First-principles data

When one impact of a neutral 25 eV Ar atom on single-silanol α-cristobalite SiO2(101) (4.9 nm⁻²) dosed with 2.5 nm⁻² HF (polar angle 0°, aim 0.1 Å from highest Si, trajectory clearing F at 0.4 Å above the top by 0.65 Å and Si at 1.1 Å below the top by 0.10 Å, T_slab = 0 K) is calculated with r2SCAN+rVV10 on r2SCAN geometries (remark: not checked against measurements; a longer run might end differently; one trajectory, not a mean), the ΔE from the pre-impact slab and free projectile to the relaxed slab and everything that left it, at rest is 1.69 eV. We ran PBEsol on r2SCAN geometries on one impact of a neutral 35 eV Ar atom on Cl-modified Si(100) (10.2 Cl nm⁻² added to the bare p(2×2) buckled-dimer reconstruction) (perpendicular incidence, impact site 0.1 Å from the centre of the largest hollow among the top atoms, path missing Cl (1.1 Å below the top) by 0.29 Å and Si (3.0 Å below the top) by 0.60 Å, slab temperature 0 K) (remark: not checked against measurements; one trajectory, not a mean) and found that its ΔE from the pre-impact slab and free projectile to the relaxed slab and everything that left it, at rest is 4.82 eV. We ran r2SCAN on one impact of a neutral 25 eV He atom on pristine tungsten (100) surface (normal incidence, impact line 1.45 Å from one top W atom and 1.70 Å from another top W atom, slab at 0 K) (remark: not checked against measurements; one trajectory, not a mean; too near zero to tell its sign) and found that its ΔE from the pre-impact slab and free projectile to the relaxed slab and everything that left it, at rest is -0.11 eV.